Crystal & Symmetry & System & Theory & Remark & Result \\
\hline
ScBi$_2$AlO$_6$ & R3 & - & DFT (PBE) & - & lattice constant a 5.595 Å; lattice constant c 14.03 Å \\
4H-Ge & P6$_3$/mmc & (0001) facet, 19.7 Å layer with hydrogen surface passivation & DFT (PBE) & doubtful: the gap is so narrow that the bands may be crossed or inverted & calculated band gap 0.1 eV \\
cubic RbBH$_4$ & F$\bar{4}$3m & (001) facet, 13.9 Å slab & PBE+D3 & - & electron affinity 0.9 eV \\
ZnSiCS & - & slab model of the (11$\bar{2}$0) surface, thickness: approx. 8 Å, indexing: ordered cell, substitution: Se for outermost S & HSE06@PBE & - & electron affinity 3.6 eV \\
CrSi$_2$ & I4/mmm & (110) facet, 6.5 Å slab & DFT (PBE) & doubtful & surface energy 2.0 J/m² \\
MgSnSb$_2$ & R3m & (11$\bar{2}$0) facet, 4.6 Å slab & DFT (PBEsol) & - & ionization potential 5.1 eV \\
NiCu & - & slab model of the (11$\bar{2}$0) surface, thickness ≈ 7 Å, indexed as {110} in the underlying cubic cell, Ag substituted for the outermost Cu & DFT (r2SCAN) & - & net moment 0.2 μB per atom \\
LaMnAs & P4/nmm & (100) facet, 10.0 Å slab & DFT-LDA & - & work function 2.9 eV \\
Ca$_2$TeSe & P4/mmm & - & DFT-LDA & - & highest zone-centre vibration of the computed cell 224.9 cm⁻¹; energy of mixing from CaSe and CaTe in the Fm-3m structure 46.42 meV/atom \\
Bi$_4$Sb$_2$STe$_8$ & P$\bar{1}$ & Ge-on-Bi substitution (GeBi) (next to 2 S and 4 Te), 1/8 substitution & MACE-MPA-0 (machine-learned potential) & doubtful: it includes the strain energy of another functional's geometry & substitution energy 0.6 eV \\
hexagonal LaCl$_3$ & - & (0001) facet, 6.6 Å slab & hybrid DFT (HSE06) & - & electron affinity 2.5 eV \\
W$_2$GeSi$_3$ & Cmmm & Mo-on-W substitution (MoW) (next to 10 Si), 1/8 substitution & DFT (r2SCAN) & - & density of states within about 0.4 eV of the Fermi level 0.126 states/eV per atom \\